Simulation summary

the (10-14) CaTaN2 surface in No. 166 was studied in RPBE, where its RPBE adsorption energy of NH3 equals -0.41 eV.
Within RPBE, the (001) Nb4CN4 surface in No. 87 (slab: large) is found to have a RPBE adsorption energy of NH3 of -0.56 eV.